We ran PBEsol on AlIn2F9 (aluminum indium fluoride) (space group P-3m1) and found that its θD^el is 448.7 K.
When PtAu5 intermetallic (space group C2/m) is calculated with PBE, the cell parameter a is 14.94 Å, the unit cell dimension b is 2.972 Å, the c is 4.990 Å, the ρ_calc is 18.66 g/cc, the average nearest-neighbor distance ⟨dNN⟩ is 2.887 Å and the β angle of the conventional unit cell is 108.7 deg.
When Cl2MgNa4Te2 (space group I4/mmm) is calculated with LDA, the formation energy is -1.3 eV/atom.
We ran PBE+D3(BJ) on Y substituting for Ta in TaMoS4 (space group P-6m2) (1 in 4) and found that its cell parameter a is 3.285 Å, its c is 12.01 Å, its mean dopant–neighbour distance over the 6 closest atoms is 2.595 Å and its relative change in volume per atom is 3.698 %.
When Zr substituting for Hf in HfTi2N3 (space group I4/mmm) (1 in 5) is calculated with PET-MAD-S 1.6 (machine-learned potential), the ΔE_sub is 0.2 eV.
We ran PBEsol on a (11-20)-oriented surface of LiBaBi intermetallic (space group P-6m2) (thickness t = 9.7 Å) and found that its valence band maximum below the vacuum level is 2.8 eV.
When a neutral vacant N site (Va_N) in CHfNZr (space group R3m) (28-site supercell) is calculated with PBEsol, the average outward displacement of the defect's nearest neighbors is 0.063 Å and the maximum host-atom displacement is 0.068 Å.
We ran PET-OMat-S (machine-learned potential) on 9R-ZnS (space group R3m) and found that its formation energy is -0.8 eV/atom. In experiments on ZnS (F-43m), the formation enthalpy is -205.98 kJ/mol (298 K, more stable of two crystalline forms).
We ran r2SCAN+rVV10 on a (11-20)-oriented surface of InAlP2 (indium aluminum phosphide) (space group R3m) (thickness t = 4.0 Å) and found that its valence band maximum below the vacuum level is 6.0 eV.
We ran PBE on the (110) surface of YSc2N3 (space group I4/mmm) (9.3 Å film) and found that its valence band maximum below the vacuum level is 3.2 eV.
We ran SevenNet-l3i5 (machine-learned potential) on MgHg3Te4 (space group I-42m) and found that its formation energy is -0.3 eV/atom.
We ran PBE on a (010) film of NbMn (about 11 Å thick ({110} on the underlying cubic axes)) and found that its workfunction is 4.4 eV.
We ran PBE on Hf6C5 (hafnium carbide) (space group C2/m) and found that its formation energy is -1.0 eV/atom.
We ran PBEsol on a (11-20) film of MgZnO2 (about 8 Å thick ({110} on the underlying cubic axes)) and found that its cell parameter a is 5.173 Å, its unit cell dimension b is 5.208 Å, its average nearest-neighbor distance ⟨dNN⟩ is 2.037 Å and its thickness excluding van der Waals radii is 5.929 Å.
We ran revTPSS on a (100)-oriented surface of TaNbO5 (tantalum niobium oxide) (space group Pmn21) (thickness t = 3.8 Å) and found that its valence band maximum below the vacuum level is 6.7 eV.
We ran AM05 on ZnCdO2 (space group P-4m2) and found that its volume per atom is 14 Å³ per atom.